First-principles data

rhombohedral Nb5Ta2 (R-3m, no. 166) by DFT-r2SCAN -> average Bader charge of Ta -0.15 e, average Bader charge of Nb 0.06 e
monoclinic MnCaLiCl5 (C2/c, no. 15) by r2SCAN+U+rVV10 -> computed bandgap 5.1 eV